compound	symmetry	case	measured	theory	remark	result
MnZnO3	R32	+3% biaxial strain in the (0001) plane	-	DFT-LDA	-	calculated minimum vertical band gap 1.061 eV
MgTa₁₁Si₈	#83	-	-	PET-OMat-S (machine-learned potential)	-	Voigt–Reuss–Hill shear modulus 106.0 GPa; Young's modulus (Voigt–Reuss–Hill average) 268.1 GPa; elastic tensor component C11 326.8 GPa; elastic tensor component C12 122.2 GPa; elastic tensor component C13 128.2 GPa; elastic tensor component C33 297.9 GPa
ordered Sn₀.₅Si₀.₅C	#186	+4.5% shear strain between [1-100] and [0001]	-	GW (G₀W₀@PBE)	-	calculated band gap E_g 1.64 eV
ordered LiTa₀.₅Nb₀.₅Se₃	#146	-	-	GGA-PBE	-	mean atomic volume 22.3 Å³ per atom
CoFe	#12	+4.5% uniaxial strain along [010], other dimensions held	unstrained CoFe (phase not stated): band gap = 0 eV (metallic, no gap)	GGA-PBE	-	calculated band gap E_g 0.00 eV
BaYAs	#139	-	-	GGA-PBEsol	-	lowest q = 0 optical phonon frequency ν_opt (minus sign if imaginary) -41.49 cm^-1
ZnSiBi₂	#156	-	-	PET-MAD-S 1.6 (machine-learned potential)	-	elastic tensor component C44 16.74 GPa; ν (Hill average) 0.305; longitudinal wave speed c_L in a polycrystal 3.135 km/s; polycrystalline transverse sound velocity 1.660 km/s; Debye temperature derived from elastic moduli 175.7 K
corderoite (Hg3S2Cl2)	I213	at 2 GPa	Hg3S2Cl2 (I213) at ambient pressure: band gap = 2.56 eV (indirect)	PBE+D3(BJ)	-	calculated band gap E_g 1.88 eV
ScGe₂SbTe₅	#156	-	-	rev-vdW-DF2	-	a 4.215 Å; lattice constant c 17.05 Å; density ρ 6.013 g cm⁻³; average nearest-neighbor distance 2.930 Å; shortest Ge nearest-neighbour distance 2.904 Å; longest Ge–X distance (X = first-shell neighbor) 3.101 Å
BaSn3O6	R3m	-	-	GGA-PBEsol	-	density ρ 6.900 g cm⁻³; average nearest-neighbor distance 2.174 Å; a 12.37 Å; lattice constant c 3.211 Å; average nearest-neighbor distance at the 6-coordinate Sn site 2.236 Å
In2PAs	P-4m2	+3.6% shear strain between [110] and [001]	-	GFN1-xTB (tight binding)	without LO-TO splitting	top zone-centre optical mode 330 cm^-1
ordered Sn₀.₁₂₅Si₀.₈₇₅C	#160	-	-	revPBE	doubtful: it includes the strain energy of another functional's geometry	ΔE_f -0.01 eV atom⁻¹
hexagonal GaN	-	+1% uniaxial strain along [1-100]	-	Stillinger-Weber (force field)	-	lowest q = 0 optical phonon frequency ν_opt (minus sign if imaginary) 171.2 cm^-1
Pt₃TeS₂Se₃	-	two-dimensional (2D) nanosheet, -2% biaxial strain in its plane	-	DFT-LDA	-	electron affinity 4.48 eV
ordered AlAs₀.₂₅Sb₀.₇₅	#38	-	-	PET-OMAD-S (machine-learned potential)	-	incompressibility 53 GPa
GeSi5	C2/m	-	-	DFT-LDA	doubtful: the gap is so narrow that the bands may be inverted	effective mass of electrons 0.27 m_0